Simulation summary

Ti3Ru4Cu (R-3m) by SCAN -> density of states within about 0.2 eV of the Fermi level 0.641 states/eV per atom
CaLi2As2 (#164), fixed CaCu2As2 cell by HSE06 hybrid DFT -> density of states within about 0.2 eV of the Fermi level 0.571 states/eV per atom
Sn3S3Se2Te (P3m1) by vdW-DF3-opt2 -> density of states within about 0.2 eV of the Fermi level 0.221 states/eV per atom
Ti3ZnCo2 (#123) by HSE06 hybrid DFT -> density of states within about 0.2 eV of the Fermi level 0.687 states/eV per atom, elastic constant C11 93.87 GPa, elastic constant C12 277.8 GPa, elastic constant C13 146.7 GPa, elastic constant C33 179.3 GPa, elastic constant C44 66.19 GPa
LaPtGeN (#129) by r2SCAN meta-GGA -> density of states within about 0.2 eV of the Fermi level 0.389 states/eV per atom
Hf4Al2CN (#164) by optB86b-vdW -> density of states within about 0.2 eV of the Fermi level 0.368 states/eV per atom
VAg3Cu2 (#123) by WC (remark: not the ground state; doubtful) -> density of states within about 0.2 eV of the Fermi level 0.645 states/eV per atom
InBi (indium bismuthide) (#129), [100], [001] shear strain component = +1.5% by HSE06 hybrid DFT -> density of states within about 0.2 eV of the Fermi level 0.211 states/eV per atom, mean Fermi velocity 7.215 10⁵ m/s, energy relative to the unstrained cell 0.631 meV/atom, shear stress 0.436 GPa
Sc2TiN2 (#166), fixed Sc2ZrN2 cell by DFT (PBEsol) -> density of states within about 0.2 eV of the Fermi level 0.514 states/eV per atom, Drude plasma energy (mean over directions) 2.602 eV, Drude plasma energy (in the basal plane) 3.006 eV, Drude plasma energy (along c) 1.496 eV, resistivity times mean free path, ρλ (mean over directions) 24.36 10⁻¹⁶ Ω m², resistivity times mean free path, ρλ (in the basal plane) 17.84 10⁻¹⁶ Ω m²
BaLaO (P4/nmm) by r2SCAN meta-GGA -> density of states within about 0.2 eV of the Fermi level 1.164 states/eV per atom
HfGe (#194) by HSE06 hybrid DFT -> density of states within about 0.2 eV of the Fermi level 0.091 states/eV per atom
Au3Zn (#187) by DFT (PBEsol) -> density of states within about 0.2 eV of the Fermi level 0.306 states/eV per atom, mean Fermi velocity 9.725 10⁵ m/s, shear modulus (Hill average) 27.67 GPa, Young's modulus (Hill average) 78.39 GPa, elastic constant C11 177.2 GPa, elastic constant C12 143.3 GPa
Ta3Ir5 (Amm2) by DFT (PBEsol) -> density of states within about 0.2 eV of the Fermi level 0.557 states/eV per atom
Zr2NiIn (#123) by optB86b-vdW (remark: doubtful) -> density of states within about 0.2 eV of the Fermi level 1.032 states/eV per atom
LaIrCo2 (#166), fixed LaFeCo2 cell by DFT (PBEsol) -> density of states within about 0.2 eV of the Fermi level 1.055 states/eV per atom, mean Fermi velocity 2.249 10⁵ m/s, spin polarisation near the Fermi level -57.06 %, largest spin moment on one atom 0.774 μB
Au4Al (#65) by r2SCAN meta-GGA -> density of states within about 0.2 eV of the Fermi level 0.271 states/eV per atom, Drude plasma energy (mean over directions) 7.476 eV, resistivity times mean free path, ρλ (mean over directions) 10.84 10⁻¹⁶ Ω m²
AlBAsSb (#25) by rSCAN -> density of states within about 0.2 eV of the Fermi level 0.036 states/eV per atom
L12 ZrRh3, (111)-plane biaxial strain: +1.2% by DFT (PBEsol) -> density of states within about 0.2 eV of the Fermi level 0.904 states/eV per atom, mean Fermi velocity 4.282 10⁵ m/s, energy relative to the unstrained cell 6.547 meV/atom, mean in-plane stress, positive in tension 5.665 GPa
Pb2CdSnTe4 (P4mm), -1.6% biaxial strain in the (110) plane by DFT (PBEsol) -> density of states within about 0.2 eV of the Fermi level 0.130 states/eV per atom, energy relative to the unstrained cell 6.791 meV/atom, mean in-plane stress, positive in tension -2.268 GPa
NiAuPb2 (#164), -3.6% (10-10) biaxial strain, out-of-plane dimension fixed by DFT-LDA -> density of states within about 0.2 eV of the Fermi level 0.496 states/eV per atom, mean Fermi velocity 7.584 10⁵ m/s, energy relative to the unstrained cell 42.99 meV/atom, mean in-plane stress, positive in tension -9.919 GPa
L12 Fe3Pt, (111)-plane biaxial strain: +1.5% by HSE06 hybrid DFT -> density of states within about 0.2 eV of the Fermi level 0.254 states/eV per atom, spin polarisation near the Fermi level -34.56 %, largest spin moment on one atom 3.274 μB; vs expt.: unstrained Fe3Pt (Cu3Au type, Pm-3m): ordered moment 2.7 μB (for Fe, 4.2 K, atomically ordered)
ZrP2 (zirconium diphosphide) (#191) by HSE06 hybrid DFT -> density of states within about 0.2 eV of the Fermi level 0.481 states/eV per atom, mean Fermi velocity 8.691 10⁵ m/s
ScAu2Si2 (#139) by WC -> density of states within about 0.2 eV of the Fermi level 0.276 states/eV per atom
VNbSiGe (#25) by HSE03 -> density of states within about 0.2 eV of the Fermi level 0.425 states/eV per atom, mean Fermi velocity 5.088 10⁵ m/s, shear modulus (Hill average) 66.75 GPa, Young's modulus (Hill average) 177.4 GPa, Poisson's ratio (Hill average) 0.329, longitudinal speed of sound in a polycrystal 6.216 km/s
Hf2MoAu (#225) by HSE06 hybrid DFT -> density of states within about 0.2 eV of the Fermi level 0.685 states/eV per atom, mean Fermi velocity 4.779 10⁵ m/s, shear modulus (Hill average) 64.87 GPa, Young's modulus (Hill average) 172.2 GPa, elastic constant C11 237.0 GPa, elastic constant C12 131.4 GPa
LaRu2SiAs (I4mm), at 4 GPa by MS-PBEl -> density of states within about 0.2 eV of the Fermi level 0.413 states/eV per atom
Zr2AgAuZn2 (#187) by r²SCAN+rVV10 -> density of states within about 0.2 eV of the Fermi level 0.548 states/eV per atom
SrIrZn2 (#160) by TM -> density of states within about 0.2 eV of the Fermi level 0.498 states/eV per atom, mean Fermi velocity 4.259 10⁵ m/s
ordered Si0.5Ge0.3Sn0.2 (#160) by r²SCAN+rVV10+SOC -> density of states within about 0.2 eV of the Fermi level 0.049 states/eV per atom
Ti2AgPdGa2 (#187) by SCAN -> density of states within about 0.2 eV of the Fermi level 0.709 states/eV per atom
LiO8 (#8), pressure: 6 GPa by HSE06 hybrid DFT -> density of states within about 0.2 eV of the Fermi level 0.139 states/eV per atom
V3AuCu (#107) by DFT (PBEsol) -> density of states within about 0.2 eV of the Fermi level 0.820 states/eV per atom, shear modulus (Hill average) 65.38 GPa, Young's modulus (Hill average) 176.6 GPa, elastic constant C11 267.6 GPa, elastic constant C12 161.3 GPa, elastic constant C13 158.1 GPa